Calculated properties

formula & case & method & remark & result \\
\hline
dissociation of Ni(CH2CHCH2)2* into Ni(CH2CHCH2)* and CH2CHCH2* on the Si-terminated NiSi2(111) slab precovered by CH3 at 5.2 per nm² & in-plane cell area 1.15 nm² & harmonic transition-state theory on optB88-vdW//rev-vdW-DF2 & the same calculation in rev-vdW-DF2 missed its lab check on clean surfaces' barriers; the barrier may be too high, as the path starts above the reactants' lowest state; the saddle has no imaginary mode on a rigid slab; may be too fast, as any rise to the separated fragments isn't counted & decadic logarithm of the forward rate coefficient in s⁻¹ at 200 °C 9.2; decadic logarithm of the forward rate coefficient in s⁻¹ at 300 °C 9.9; decadic logarithm of the forward rate coefficient in s⁻¹ at 400 °C 10.4; log10 of the unblocked reaction probability per gas-surface encounter at 300 °C (no blocking by the layer) 0.0 \\
zinc(II) selenide & N_Se-V_Se pair, ground-state configuration in each charge state & DFT-HSE06 & not checked against measurements & CTL (+1/-1) referenced to the valence band edge, cell volume changed hydrostatically by -1.5% 1.720 eV; CTL (+1/-1) referenced to the valence band edge, cell volume changed hydrostatically by +1.5% 1.972 eV; charge transition level ε(+1/-1) relative to the VBM at -2% biaxial strain in the (001) plane, most favorable defect orientation 1.645 eV; charge transition level ε(+1/-1) relative to the VBM at +2% biaxial strain in the (001) plane, most favorable defect orientation 1.887 eV; ε(+1/-1) − E_VBM for the lowest-energy orientation under [110] uniaxial stress at -1% strain 1.756 eV; ε(+1/-1) − E_VBM for the lowest-energy orientation under [110] uniaxial stress at +1% strain 1.848 eV \\